{"formula": "gaseous tBu", "case": "name: tert-butyl radical", "xc": "ωB97M-V//ωB97X-D3(BJ)", "remark": "the ion is at best metastable", "adiabatic electron affinity (AEA) [eV]": -0.14}
{"formula": "gaseous P(SiH3)3", "case": "name: tris(silyl)phosphine", "xc": "ωB97M-V//ωB97X-D3(BJ)", "remark": "not checked against measurements; the ion is at best metastable", "adiabatic electron affinity (AEA) [eV]": -0.12, "vertical electron detachment energy of the anion [eV]": 1.45}
{"formula": "gaseous TiMeF2", "case": "name: difluoro(methyl)titanium", "xc": "B2GP-PLYP-D3(BJ)//ωB97X-D3(BJ)", "remark": "not checked against measurements; a ground state's spin is unsure", "adiabatic electron affinity (AEA) [eV]": 0.80, "vertical electron detachment energy of the anion [eV]": 1.13}
{"formula": "gaseous CF2CI", "xc": "ωB97M-V//ωB97X-D3(BJ)", "remark": "not checked against measurements", "adiabatic electron affinity (AEA) [eV]": 2.63}
{"formula": "gaseous AlH2(tBu)", "case": "name: (tert-butyl)dihydridoaluminium", "xc": "B2GP-PLYP-D3(BJ)//ωB97X-D3(BJ)", "remark": "not checked against measurements", "adiabatic electron affinity (AEA) [eV]": 0.30, "vertical electron detachment energy of the anion [eV]": 0.97}
{"formula": "gaseous CF3C(OH)CHC(O)CH2", "xc": "ωB97M-V//ωB97X-D3(BJ)", "remark": "not checked against measurements", "EA (adiabatic, to the rearranged anion) [eV]": 2.96}
{"formula": "gaseous BMe2Cl", "case": "name: chlorodimethylborane", "xc": "PBE0-D3(BJ)//ωB97X-D3(BJ)", "remark": "not checked against measurements; the ion is at best metastable", "adiabatic electron affinity (AEA) [eV]": -0.31, "vertical electron detachment energy of the anion [eV]": 0.50}
{"formula": "gaseous MoMe(CO)", "case": "name: carbonyl(methyl)molybdenum", "xc": "CCSD(T)//ωB97X-D3(BJ)", "remark": "not checked against measurements; a ground state's spin is unsure", "adiabatic electron affinity (AEA) [eV]": 0.99, "vertical electron detachment energy of the anion [eV]": 1.27}
{"formula": "gaseous MoMe2", "case": "name: dimethylmolybdenum", "xc": "CCSD(T)//ωB97X-D3(BJ)", "remark": "not checked against measurements; a ground state's spin is unsure", "adiabatic electron affinity (AEA) [eV]": 0.65, "vertical electron detachment energy of the anion [eV]": 2.09}
{"formula": "gaseous Mn(OAc)2", "case": "name: bis(acetato)manganese", "xc": "PBE0-D3(BJ)//ωB97X-D3(BJ)", "remark": "not checked against measurements; a ground state's spin is unsure", "adiabatic electron affinity (AEA) [eV]": 0.33, "vertical electron detachment energy of the anion [eV]": 1.49}
{"formula": "gaseous Ni(C2Me2)(CO)2", "case": "name: (2-butyne)dicarbonylnickel", "xc": "r2SCAN-D4//ωB97X-D3(BJ)", "remark": "not checked against measurements; more diffuse functions might bind the anion more; the ion is at best metastable", "adiabatic electron affinity (AEA) [eV]": 0.27, "vertical electron detachment energy of the anion [eV]": 0.33}
{"formula": "gaseous InMe(CH2Ph)", "case": "name: (benzyl)(methyl)indium", "xc": "ωB97M-V//ωB97X-D3(BJ)", "remark": "not checked against measurements", "adiabatic electron affinity (AEA) [eV]": 1.61}
{"formula": "gaseous SnCl2(NC4H8)", "case": "name: dichloro(pyrrolidino)tin", "xc": "ωB97M-V//ωB97X-D3(BJ)", "remark": "not checked against measurements", "adiabatic electron affinity (AEA) [eV]": 3.01}
{"formula": "gaseous LaF2", "case": "name: lanthanum difluoride", "xc": "ωB97M-V//ωB97X-D3(BJ)", "remark": "not checked against measurements; the ion may have a lower form", "adiabatic electron affinity (AEA) [eV]": 0.91, "vertical electron detachment energy of the anion [eV]": 1.02}
{"formula": "gaseous SO2F2", "case": "name: sulfuryl fluoride", "xc": "ωB97M-V//ωB97X-D3(BJ)", "adiabatic electron affinity (AEA) [eV]": 1.24}
{"formula": "gaseous SiH3Br", "case": "name: bromosilane", "xc": "ωB97M-V//ωB97X-D3(BJ)", "remark": "not checked against measurements; the ion is at best metastable", "adiabatic electron affinity (AEA) [eV]": -0.04, "vertical electron detachment energy of the anion [eV]": 1.98}